hafnium titanium silicide (HfTiSi) (R3m, No. 160) by GGA-PBEsol → ρ_calc 7.583 g/cm3, average nearest-neighbor distance ⟨d_NN⟩ 2.493 Å, unit-cell parameter a 3.620 Å, unit cell dimension c 14.73 Å, avg. NN distance at the Si site (6 neighbors) 2.519 Å
yttrium ruthenium germanide (YRu₂Ge₂) (I4/mmm, No. 139) by LDA (VWN) → average DOS within approximately ±0.2 eV of the Fermi level 0.558 states/eV per atom
Au-Ag-Sn compound Au₂AgSn (P-6m2, No. 187) by AM05 → computed E_gap 0.00 eV
yellow TlI by HSE06@PBE → computed minimum vertical band gap 2.650 eV [experiment: band gap 2.79 eV]